Computed values

According to r2SCAN+rVV10, AgAuSn2Te4 (space group P2/m) has a L* (CIELAB colour) of 79, a CIELAB red-green coordinate a* of -1, a CIE b* of -9 and a chroma C* of 9.
According to DFT-r2SCAN, Ca3AuSn2 (space group P4/mmm) has a L* (CIELAB colour) of 83, a CIELAB red-green coordinate a* of 1, a CIE b* of 17 and a chroma C* of 17.